{"compound": "amorphous GaZnO_x (Ga/Zn = 2/1)", "system": "48 Ga atoms, pristine, quenched model 7", "method": "LAK on r2SCAN geometries", "remark": "such values missed their lab check; a learned potential made the glass", "mean absolute ⁷¹Ga NQCC (C_Q) over all Ga nuclei [MHz]": 16.7, "site-averaged magnitude of the ⁷¹Ga NMR quadrupolar coupling C_Q (42 sites with 4 O in the first coordination shell) [MHz]": 16.4, "site-averaged magnitude of the ⁷¹Ga NMR quadrupolar coupling C_Q (6 sites with 5 O in the first coordination shell) [MHz]": 18.8}
{"compound": "amorphous In-Ga-Zn oxide (In:Ga:Zn = 1:2:1)", "system": "36 Ga atoms, defect-free, quenched sample 8", "method": "r2SCAN with semicore states", "remark": "such values missed their lab check; a learned potential made the glass", "mean absolute ⁷¹Ga NQCC (C_Q) over all Ga nuclei [MHz]": 15.6, "site-averaged magnitude of the ⁷¹Ga NMR quadrupolar coupling C_Q (18 sites with 4 O in the first coordination shell) [MHz]": 15.9, "site-averaged magnitude of the ⁷¹Ga NMR quadrupolar coupling C_Q (16 sites with 5 O in the first coordination shell) [MHz]": 15.1}